Simulation summary

With DFT (PBEsol), we obtain for the (110) facet of Mo5Ir4Rh intermetallic (P4/mmm) (film 3.9 angstroms in thickness) a surface energy of 3.3 J/m2.
With DFT (PBEsol), we obtain for the neutral W_Mo defect (next to 8 Mo) in W2Mo5 intermetallic (I4/mmm) (35-atom supercell, Mo-rich conditions) a defect formation energy of 0.0 eV.
With hybrid DFT (HSE06), we obtain for V4PS8 (F-43m) a density of states within about 0.4 eV of the Fermi level of 0.175 states/eV per atom, a spin polarisation near the Fermi level of -35.52 % and a largest spin moment on one atom of 1.025 μB.
Calculations on the neutral V_P defect (site 2 of 3) in Ga6P3As2Sb (Pm) (24-atom supercell) with hybrid DFT (HSE06) (remark: doubtful) yield a net spin moment of the cell of 0.000 μB and a largest spin moment on one atom of 0.053 μB.
With DFT (PBEsol), we obtain for MgGeSbAs (I212121) (remark: doubtful: the gap is so narrow that the bands may be inverted) a mean electron mass of 0.04 m_e.
With DFT (r2SCAN), we obtain for Ca4GeS5 (I4) a hole mass (harmonic mean over directions) of 0.801 m_e.
Calculations on the Ni_Ga defect in WZ GaAs (1/18 substitution) with r2SCAN+rVV10 (remark: doubtful) yield a substitution energy of 1.7 eV.
Calculations on the (100) facet of lanthanum nickel aluminum germanide (La2NiAl4Ge2) (I4/mmm) (film 8.5 angstroms in thickness) with hybrid DFT (HSE06) yield a calculated band gap of 0.0 eV.
Calculations on HfTiVTa2C5 (Pm) with hybrid DFT (HSE06) yield a calculated band gap of 0.0 eV.
Calculations on the Ba_Sr defect in SrPdSn3 intermetallic (I4mm) (1/5 substitution) with hybrid DFT (HSE06) (remark: doubtful: it includes the strain energy of another functional's geometry) yield a substitution energy of -0.4 eV.
Calculations on tin cadmium mercury selenide (Sn4Cd3HgSe8) (R3m) with rev-vdW-DF2 yield an energy of mixing from SnHgSe2 and SnCdSe2 in the R3m structure of 0.365 meV/atom.
Calculations on the Ca_Ba defect (8-fold site) in barium nickel oxide (Ba6Ni5O15) (R32) (1/6 substitution) with DFT (r2SCAN) yield a lattice constant a of 9.790 Å, a lattice constant c of 12.68 Å, a mean distance from the doped site to its 8 nearest neighbours of 2.628 Å and a change in volume per atom of -3.230 %.
With r2SCAN+SOC, we obtain for a neutral La vacancy (site 1 of 3) in La5YIn6 (C2/m) (24-atom cell) a density of states within about 0.4 eV of the Fermi level of 0.736 states/eV per atom.
With hybrid DFT (HSE06), we obtain for the C_Ge defect (site 2 of 3) in Sn3Si4Ge7 (R3) (1/14 substitution) a calculated widest gap near the Fermi level of 0.700 eV and a calculated gap between filled and empty levels of 0.700 eV.
Calculations on the (11-20) surface of NbAu2 (P6/mmm) (11.6 Å film) with rev-vdW-DF2 yield a density of states within about 0.2 eV of the Fermi level of 0.902 states/eV per atom.
Calculations on Hf2Au2In intermetallic (P42/mnm) with hybrid DFT (HSE06) yield an energy of formation of -0.5 eV/atom.